Simulation summary

MnBi₄Si₅O₁₈ (space group Pm)
functional: HSE06
computed bandgap energy: 2.66 eV

Pd5Si (space group C2/m), interstitial F
functional: r2SCAN
binding energy of an extra fluorine atom to the host lattice: 0.74 eV
effective volume of one added fluorine atom: 15.6 Å3
ΔM_tot of the cell on adding one F atom: 0.00 μ_B

Mg₃BO₆H₃ (space group P6₃/m)
functional: r2SCAN
remark: with most of the surface rearranged
elongation of the equilibrium morphology: 1.101
degree of flatness of the equilibrium particle shape: 1
area fraction of the dominant facet family in the Wulff shape: 59 %
surface energy weighted by Wulff facet area fractions: 0.61 J/m²
E_f of a 5 nm nanoparticle: -2.256 eV atom⁻¹
sphericity of the Wulff shape: 0.92

half-Heusler FeTiSb, (110) facet, slab: large
functional: r2SCAN
adsorption energy E_ads of S at the r2SCAN level: -2.98 eV

OsAsSe (space group P21/c)
functional: r2SCAN
V/N: 17.8 A^3/atom

GaIrTi₆ (space group Pm-3)
functional: PBEsol
heat of formation: -0.45 eV atom⁻¹

Si₂BP (space group I-42d)
functional: derived from HSE06, and from the study of doping limits (r2SCAN, against HSE06's band edges)
Fermi energy range ΔEF between the two doping limits: 1.70 eV

HfIr3B4 (space group P63/m)
functional: r2SCAN
net magnetization: 0.00 Bohr magnetons per atom